r2SCAN meta-GGA predicts that a (111)-oriented surface of tetragonal CuHfSiAs (P4/nmm, tetragonal) has a γ_surf of 1.5 J m⁻². DFT (PBEsol) gives a (312)-oriented surface of tetragonal Hf2Ge (I4/mcm, tetragonal) a γ_surf of 2.2 J m⁻². r2SCAN meta-GGA gives the (20-23) surface of hcp Hf (P63/mmc) a γ_surf of 2.1 J m⁻². r2SCAN meta-GGA predicts that the (110) surface of LiIrIn2 (Fm-3m) has a γ_surf of 1.0 J m⁻². r2SCAN meta-GGA gives the (021) surface of Ca3Zn3Ga2 (Cmcm) a γ_surf of 0.8 J m⁻². r2SCAN+rVV10 predicts that a (210)-oriented surface of orthorhombic MoRb2O4 (Pnma, orthorhombic) has a γ_surf of 0.4 J m⁻². r2SCAN+rVV10 predicts that the (100) surface of Bi2In4S9 (P21/m) has a γ_surf of 0.5 J m⁻². r2SCAN meta-GGA gives the (110) surface of Sr3Au4Al4 (I-43m) a γ_surf of 0.9 J m⁻². r2SCAN meta-GGA predicts that a (100)-oriented surface of cubic RuH (Fm-3m, cubic) has a γ_surf of 1.9 J m⁻². r2SCAN+rVV10 predicts that a (111)-oriented surface of orthorhombic AuSi (Pnma, orthorhombic) has a γ_surf of 0.9 J m⁻². r2SCAN+rVV10 gives the (010) surface of Mn3FeGe2 (Amm2) (no spin) (remark: perhaps lowered by a distortion) a γ_surf of 1.8 J m⁻². r2SCAN meta-GGA predicts that a (101)-oriented surface of tetragonal SnMgAg2Te4 (I-42m, tetragonal) has a γ_surf of 0.3 J m⁻². r2SCAN meta-GGA predicts that the (11-20) surface of Hf3Co2Zn3 (P-62m) has a γ_surf of 1.9 J m⁻². r2SCAN meta-GGA predicts that the (001) surface of Sr2Pd3As3 (Immm) has a γ_surf of 0.9 J m⁻². r2SCAN meta-GGA gives a (1-11)-oriented surface of triclinic Hf15MnO32 (P1, triclinic) a γ_surf of 1.5 J m⁻². r2SCAN meta-GGA gives a (112)-oriented surface of tetragonal Co4FeTiSi2 (P4/mmm, tetragonal) a γ_surf of 2.4 J m⁻². r2SCAN+rVV10 gives a (010)-oriented surface of orthorhombic InSmS3 (Pmc21, orthorhombic) a γ_surf of 0.6 J m⁻². r2SCAN meta-GGA gives the (113) surface of Pt5AgSi (P4/mmm) a γ_surf of 1.6 J m⁻². r2SCAN+rVV10 predicts that a (101)-oriented surface of tetragonal AlIn2N3 (I-4m2, tetragonal) (remark: may be polar) has a γ_surf of 2.3 J m⁻². r2SCAN+rVV10 gives a (10-14)-oriented surface of beta-MoB2 (R-3m, rhombohedral) a γ_surf of 2.7 J m⁻². r2SCAN meta-GGA gives a (112)-oriented surface of tetragonal Ni12Fe3Ge (P4/mmm, tetragonal) a γ_surf of 2.4 J m⁻². r2SCAN meta-GGA gives a (11-22)-oriented surface of hexagonal Ru3ThB2 (P6/mmm, hexagonal) a γ_surf of 2.2 J m⁻². r2SCAN meta-GGA predicts that a (101)-oriented surface of tetragonal AuCo14 (P42/mnm, tetragonal) has a γ_surf of 1.9 J m⁻². r2SCAN+rVV10 gives a (100)-oriented surface of triclinic ReHg8Cu15Si8Te24S8 (P1, triclinic) a γ_surf of 0.4 J m⁻². r2SCAN+rVV10 predicts that a (011)-oriented surface of orthorhombic ZrAsTe (Immm, orthorhombic) has a γ_surf of 0.5 J m⁻². r2SCAN meta-GGA predicts that a (0001)-oriented surface of hexagonal InLaSr (P63/mmc, hexagonal) has a γ_surf of 0.7 J m⁻². r2SCAN meta-GGA predicts that a (211)-oriented surface of cubic HfPbO3 (Pm-3m, cubic) (remark: perhaps lowered by a distortion) has a γ_surf of 1.0 J m⁻². r2SCAN meta-GGA predicts that the (110) surface of γ-TiCu (P4/nmm) has a γ_surf of 2.0 J m⁻². r2SCAN meta-GGA gives a (001)-oriented surface of monoclinic Ti3O5 (C2/m, monoclinic) a γ_surf of 0.9 J m⁻². r2SCAN meta-GGA gives a (10-10)-oriented surface of hexagonal MoMgN2 (P63/mmc, hexagonal) a γ_surf of 2.6 J m⁻². r2SCAN meta-GGA gives a (103)-oriented surface of orthorhombic HfCrAgS4 (Imma, orthorhombic) (remark: may be polar) a γ_surf of 0.8 J m⁻². DFT (PBEsol) gives the (101) surface of PbTe2 (I4/mcm) a γ_surf of 0.3 J m⁻².